Simulation summary

diamond cubic elemental silicon (Fd3̄m, no. 227), Rh_Si, charge 0, spin 1/2, about C3v symmetry, nucleus: Si with 4 Si at 2.35 to 2.36 Å, 7.79 Å from the atom with the most spin, mean of 3 alike by HSE06 (remark: sensitive to the k-mesh) -> Voronoi spin population of the atom 0.015 electrons, s-orbital spin population in the atom's PAW sphere 0.001 electrons, l = 1 component of the spin population in the atom's PAW sphere 0.005 electrons